Simulation summary

dehydroxylated α-quartz SiO<sub>2</sub>(0001) with siloxane bridges, etch step (*O)3SiF + HCl(g) → (*O)2SiClF + *OH (HCl breaking the Si-O back bond; once the site has reacted with 1 HF), lateral cell size: 1.44 nm²
functional: RPBE//r2SCAN+rVV10
remark: not checked against measurements
energy of adsorption before reaction (negative = favourable): 0.05 eV
energy of the product state with respect to the non-interacting reactants: 1.08 eV
reaction energy ΔE at the best site identified (product minus isolated reactants): 0.50 eV

BAs (space group F-43m), in shear on (110) along [1-10], other stresses relaxed
functional: r²SCAN
strain normal to the shear plane at 42% shear strain: -7.1 %
strain normal to the shear plane at 45.5% shear strain: -8.3 %
strain normal to the shear plane at 49% shear strain: -9.5 %

clean Si(001)-2×1, band of the wag of SiH2 bonded to C and Si (mixed with the rock of CH3 bonded to Si; Si-C stretch of CH3 bonded to Si; one mode per cell) at the reacting site after the step SiH3CH3(g) → SiH2CH3* + H* (at the two atoms of one dimer (bare Si and bare Si)), 2.4 nm² cell
functional: r2SCAN+rVV10
remark: not checked against measurements; the product may have lower forms
infrared intensity per cell for polarization perpendicular to the surface: 7.6 km/mol

AlP (space group F-43m), interstitial F at the Al core of the 30° Shockley partial, Burgers vector 1/6⟨112⟩, line along ⟨110⟩, glide plane (111), core structure: glide set, with its core atoms paired along the line, one defect per 15.5 Å of line
functional: dielectric-dependent r2SCAN hybrid on r2SCAN geometries
remark: the same calculation in r2SCAN missed its lab check in Si; includes the potential of a charged line, which depends on the cell
segregation energy to the dislocation for charge state -1, sign chosen so that positive means attraction: 0.21 eV

reaction Ru(PhEt)(chd)(g) + 28 H2O(g) → Ru(s) + 14 CO2(g) + 37 H2(g), PhEt: ethylbenzene, chd: 1,3-cyclohexadiene
functional: ωB97M(2) with measured sublimation enthalpies
remark: the same calculation in ωB97M-V missed its lab check
ΔH<sub>rxn</sub>(298 K): 11.32 eV

gaseous c-C5H10, name: cyclopentane
functional: G0W0@ωB97X-D3(BJ)//ωB97X-D3(BJ)
ionisation energy of occupied level 1, counted from the highest, degenerate levels grouped: 11.6 eV
ionisation energy of occupied level 2, counted from the highest, degenerate levels grouped: 11.9 eV
ionisation energy of occupied level 3, counted from the highest, degenerate levels grouped: 11.9 eV
ionisation energy of occupied level 4, counted from the highest, degenerate levels grouped: 12.1 eV
ionisation energy of occupied level 5, counted from the highest, degenerate levels grouped: 14.4 eV
ionisation energy of occupied level 6, counted from the highest, degenerate levels grouped: 16.3 eV

amorphous In-Ga oxide (In:Ga = 1:2), O atom (of a hydroxyl; neighbours Ga at 2.10 Å (which has 5 O), In at 2.18 Å (5 O), In at 2.32 Å (6 O); H at 0.976 Å; 0.98 Å from the defect) at interstitial H (charge -1; as a hydroxyl; nearest metals Ga at 2.5 Å, Ga at 2.6 Å, In at 2.6 Å, Ga at 2.8 Å and In at 2.8 Å)
functional: HSE06 on r2SCAN geometries
remark: such values missed their lab check; a learned potential made the glass; metals trap two of the electrons, and in HSE06 such forms are almost never as stable as charge +1; includes a lasting rearrangement of the glass
¹⁷O C_Q: -5.73 MHz
quadrupole asymmetry parameter η: 0.36

rhombohedral lithium niobate (space group R3c, no. 161), Mn incorporated on the Li sublattice (MnLi)
functional: DD-RSH-CAM
remark: the carriers may be the host's own; a charge may not be stable; a further charge may be stable; this method missed its lab check
maximum stable charge state, q<sub>max</sub>: 6 e
lowest stable charge state q: -2 e

clean CoO(100) slab, top Co atom (originally bonded to 5 O) carrying 2 Cl and 1 NH3 (the surface has 2 H on its O atoms), in-plane supercell area: 1.42 nm2
functional: r2SCAN+rVV10
Bader atomic charge of Co: 1.14 e
total Bader charge on the ligands: -1.25 e
Δz of the Co atom (positive outward): 1.77 angstrom
shortest bond distance from the Co atom to the surface: 1.88 angstrom
number of bonds anchoring the cobalt atom to the surface that remain: 1

V_O–N complex near the a-Hf<sub>0.5</sub>Zr<sub>0.5</sub>O<sub>2</sub>/a-SiO<sub>2</sub> interface, 1.2 Å deep in a-Hf<sub>0.5</sub>Zr<sub>0.5</sub>O<sub>2</sub>, measured from interface 1
functional: HSE
remark: one site in one model; a nearby site is lower; a lower state of another sort isn't counted; a lower structure may be missing; the defect moves or rebonds away from this site; includes a wider rearrangement of the stack; its depth differs with its charge; not checked against measurements
nitrogen binding energy (positive when bound, relative to the free atom) for a charge-conserving reaction at q = +2: 2.40 eV

ferroelectric orthorhombic hafnium oxide, Ta incorporated on the Hf sublattice (TaHf), charge -2, spin 1/2, about C1 symmetry, nucleus: Hf with 7 O at 2.05 to 2.44 Å, 3.09 Å from the atom with the most spin
functional: r2SCAN on HSE06 geometries
remark: this charge is never the stable one; the electron may be partly the host's own
net spin within the atom's Voronoi cell: 0.086 electrons

bixbyite In2O3 (space group Ia-3), Al on In's site next to N on O's site, charge +2, C1 symmetry
functional: HSE06 at r2SCAN's lattice
nitrogen–oxygen bond distance in the defect center: 1.358 angstrom
mean separation of the defect's aluminum atom from 2 neighbouring oxygen atoms: 1.857 angstrom

gallium zinc oxide (amorphous, 5 Ga per 1 Zn), O atom (bonded to 2 Ga and 1 Zn; 3.06 Å from the defect) at an O vacancy holding one H (charge +1; as H on metal; the missing O was bonded to 2 Ga and 1 Zn; nearest metals Ga at 2.0 Å, Ga at 2.0 Å, Zn at 2.6 Å, Ga at 3.1 Å and Ga at 3.3 Å)
functional: HSE06 on r2SCAN geometries
remark: such values missed their lab check; a learned potential made the glass
¹⁷O C_Q: 6.57 MHz

A-type lanthanum oxide, C incorporated on the O sublattice (CO), charge 0, spin 1, on the O site with 6 La at a mean 2.73 Å, about C2h symmetry, nucleus: La with 7 O at 2.36 to 2.74 Å, 5.14 Å from the atom with the most spin, mean of 4 alike
functional: HSE
remark: the isotropic part lacks core polarization
¹³⁹La A-tensor principal component (smallest in magnitude): 2.38 MHz
intermediate-magnitude principal value of the ¹³⁹La hyperfine tensor: 2.45 MHz
¹³⁹La A-tensor principal component (largest in magnitude): 3.41 MHz

reaction CH<sub>3</sub>C(O)OOH + Si(OH)<sub>3</sub>(Si(SiH<sub>3</sub>)<sub>3</sub>) ⟶ CH<sub>3</sub>COOH + Si(OH)<sub>3</sub>(OSi(SiH<sub>3</sub>)<sub>3</sub>) (aqueous), un-ionized molecules at 1 M in pure water, without explicit solvation
functional: r2SCAN-D4/SMD//B3LYP-D4
remark: checked against only a few measurements
ΔG of reaction (25 °C): -490.5 kJ mol⁻¹

h-BN (space group P63/mmc), N on B's site next to O on N's site, at the measured lattice, charge 0, spin 1/2, about Cs symmetry, nucleus: B with 3 N at 1.44 to 1.45 Å, 3.25 Å from the atom with the most spin
functional: r2SCAN on HSE06 geometries
remark: in a test radical the isotropic part was over 25% off the all-electron value
isotropic component of the boron-11 hyperfine interaction: -0.05 MHz
dipolar hyperfine coupling T of ¹¹B (A∥ = a<sub>iso</sub> + 2T): 0.61 MHz

amorphous GeSe, reaction Ge-Se + NH3 → Ge-NH2 + H-Se of one molecule with one Ge-Se bond, at one 2.51 Å bond picked for a low product, with the attacked Ge bonded to 3 Se, and the leaving Se to 2 Ge at an angle of 101° to the bond, with the molecule beside it, before it reacts
functional: r2SCAN+rVV10
remark: a learned potential made the glass
Ge–Se distance (attacked atom to leaving atom): 2.55 angstrom
distance from the molecule-derived N to the attacked Ge site: 2.14 angstrom
distance d(N–H) between the molecule's N and the H being transferred: 1.03 angstrom
internuclear distance r from the migrating H to the leaving-group Se: 2.87 angstrom

Pt on Se's site in free-standing monolayer InSe
functional: r2SCAN+rVV10
favoured charge state q for E<sub>F</sub> in the middle of the gap: 0.00 e

reaction of PtF<sub>6</sub> gas with 3 N<sub>2</sub>H<sub>4</sub> gas to form solid platinum, 3 NHNH(g) and 6 HF(g)
functional: ωB97M-V with measured sublimation enthalpies
remark: this method missed its lab check
ΔH<sub>rxn</sub>(298 K): -7.74 eV

polar orthorhombic (Pca21) HfO2 with N on 3.12% of the anion sites and compensating vacancies on 1.56% of the O sites, (111) film at -2% biaxial strain, Hf32O61N2 cell, uniform polarization reversal with the polar and spacer layers swapping roles
functional: HSE06 on r2SCAN+rVV10 geometries
calculated bandgap (at the transition state): 4.8 eV

Al(CH<sub>3</sub>CH(CH<sub>2</sub>)CH<sub>3</sub>)Cl<sub>2</sub> on an Al-terminated D0₂₃-ZrAl<sub>3</sub>(110) slab
functional: rev-vdW-DF2
remark: this method missed its lab check on binding energies
harmonic ΔG<sub>ads</sub> at 200 °C, 10 Pa: -0.70 eV
harmonic ΔG<sub>ads</sub> at 300 °C, 10 Pa: -0.42 eV
harmonic ΔG<sub>ads</sub> at 400 °C, 10 Pa: -0.14 eV

pristine TiN (100) facet, C atom (in C5H5; bonded to H and 2 C; C-C 1.41 Å) of reacted NiCp2 (split into C5H5Ni (on N) and C5H5 (on Ti)), 0.86 nm⁻² coverage
functional: PBEsol ΔSCF on r2SCAN+rVV10 geometries
remark: its lab check passed, but had no case like this; other products may be lower
binding energy of the C 1s photoemission line (zero at the Fermi level, calibrated using one measured line): 284.22 eV

wurtzite zinc oxide, Li–N defect pair (Li<sub>i</sub>–N<sub>O</sub>), charge +1, spin 1/2, about Cs symmetry, nucleus: Zn with 3 O at 1.93 to 1.94 Å and 1 N at 2.18 Å, 2.18 Å from the atom with the most spin
functional: DD-PBE0 on HSE06 geometries
⁶⁷Zn quadrupolar coupling constant C<sub>Q</sub>: 35.3 MHz
net spin within the atom's Voronoi cell: 0.064 electrons

indium zinc oxide (amorphous, 5 In per 1 Zn), In atom (bonded to 5 O; 3.64 Å from the defect) at an O vacancy holding one H (charge +1; as H on metal; the missing O was bonded to 3 In; nearest metals In at 1.9 Å, In at 2.0 Å, In at 2.1 Å, In at 3.6 Å and In at 3.7 Å)
functional: LAK on r2SCAN geometries
remark: such values missed their lab check, which had only other elements; a learned potential made the glass; the sign means little, as η is near 1
C_Q(¹¹⁵In): 83 MHz

non-crystalline Ga<sub>2</sub>O<sub>3</sub>, Ga atom (bonded to 5 O; 3.90 Å from the defect) at an O vacancy holding one H (charge -1; as H on metal; the missing O was bonded to 3 Ga; nearest metals Ga at 1.6 Å, Ga at 1.9 Å, Ga at 2.1 Å, Ga at 3.2 Å and Ga at 3.4 Å)
functional: HSE06 on r2SCAN geometries
remark: such values missed their lab check; a learned potential made the glass; metals trap two of the electrons
NQCC C_Q for Ga-71: 14.4 MHz

Ge(110) with a monolayer of H (one on each outermost Ge atom), etch step (*Ge)(*GeH)GeF2 + H2O(g) → (*GeH)GeF2(OH) + *GeH (H2O breaking the Ge-Ge back bond; once the site has reacted with 1 HF), lateral cell size: 1.36 nm²
functional: HSE06-D3(BJ)//r2SCAN+rVV10
remark: not checked against measurements
energy of adsorption before reaction (negative = favourable): -0.25 eV
energy of the product state with respect to the non-interacting reactants: -0.19 eV

gallium zinc oxide (amorphous, 1 Ga per 1 Zn), O atom (bonded to 2 Ga and 2 Zn; 2.66 Å from the defect) at an O vacancy with one H 4.0 Å away (charge -1; as H on metal; the missing O was bonded to 2 Ga and 2 Zn; the metals nearest to the vacant site are Ga at 1.3 Å, Zn at 1.8 Å, Zn at 2.1 Å, Zn at 3.2 Å and Zn at 3.4 Å)
functional: r²SCAN
remark: not checked against measurements; a learned potential made the glass; metals trap two of the electrons; without the cell's charged background, about 0.2 eV higher per unit of positive charge; with the core hole its sign may differ
initial-state oxygen 1s core-electron binding energy minus its mean value in the film without defects: 0.46 eV
defect-induced initial-state shift in the O 1s binding energy of the same atom: -0.14 eV

isolated-molecule (gas-phase) reaction Al(CH<sub>3</sub>CH(CH<sub>3</sub>)O)(CH<sub>3</sub>)<sub>2</sub> + PH<sub>3</sub> → Al(CH<sub>3</sub>)<sub>2</sub>(PH<sub>2</sub>) + CH<sub>3</sub>CH(CH<sub>3</sub>)OH
functional: transition-state theory with Eckart tunneling on ωB97M-V//ωB97X-D3(BJ)
remark: this method missed its lab check on rates
log10 of the fraction of collisions leading to reaction at 100 °C (high-pressure limit): -15.8
log10 of the fraction of collisions leading to reaction at 200 °C (high-pressure limit): -13.4
log10 of the fraction of collisions leading to reaction at 300 °C (high-pressure limit): -11.9
log10 of the fraction of collisions leading to reaction at 400 °C (high-pressure limit): -10.8

zinc blende AlN co-doped with 25% Mg and 25% Hf on the cation sites, unstressed, disorder represented by a single Al<sub>24</sub>Mg<sub>12</sub>Hf<sub>12</sub>N<sub>48</sub> quasirandom cell
functional: r²SCAN
remark: not checked against measurements
energy relative to the wurtzite phase: 36.8 meV per formula unit

one iridium atom adsorbed on a 1T-phase HfSe<sub>2</sub> monolayer
functional: transition-state theory on rev-vdW-DF2
remark: the same calculation in r2SCAN+rVV10 missed its lab check on barriers; the prefactor is assumed, and may be tenfold off
Γ<sub>hop</sub> per path in the easiest direction at 25 °C: 25000 s⁻¹
Γ<sub>hop</sub> per path in the easiest direction at 100 °C: 1.5e+06 s⁻¹
Γ<sub>hop</sub> per path in the easiest direction at 250 °C: 1.8e+08 s⁻¹
Γ<sub>hop</sub> per path in the easiest direction at 400 °C: 2.7e+09 s⁻¹

bare β-Si3N4(0001), C atom (in C8H19N2Si; bonded to 3 H and C; one of 6 alike) of reacted SiH2(NHtBu)2 (split into C8H19N2Si (on N and Si), H (on Si) and 2 × H (on N)), coverage 0.67 per nm²
functional: PBEsol ΔSCF on r2SCAN+rVV10 geometries
remark: not checked against measurements; the surface is metastable, as it has a lower form; other products may be lower
core-level C 1s binding-energy shift (relative to C bonded to 3 H and C in gaseous SiH2(NHtBu)2): -0.32 eV

the reaction CHCHCC* → C2H2* + C2* on Si/Ti-terminated C54-TiSi2(131) (axes a < b < c)
functional: rev-vdW-DF2
remark: this method missed its lab check
forward activation barrier from the adsorbed reactant: 1.79 eV